Task: estimate the RPBE on r2SCAN geometries result for Au migration by the vacancy mechanism in NiAl [Pm-3m] (on Ni's site, paired with a vacancy of Ni) (remark: the same calculation in r2SCAN missed its lab check; an upper bound).
Answer: Q at fixed vacancy concentration 2.31 eV